Simulation summary

Crystal, Case, Theory, Remark, Quadrupole coupling C_Q of ¹⁷O [MHz], Field-gradient asymmetry η
amorphous InGaZnO4 with a low mass density of 5.24 g cm⁻³, "O atom (bonded to 2 Ga and 1 Zn; to 2 Ga and 2 Zn without the defect; 2.82 Å from the defect) at interstitial H (charge +1; as a hydroxyl; nearest metals Ga at 2.4 Å, Ga at 2.5 Å, Zn at 2.9 Å, Zn at 3.1 Å and Ga at 3.2 Å)", r²SCAN, "such values missed their lab check; a learned potential made the glass; the sign means little, as η is near 1", 3.94, 0.93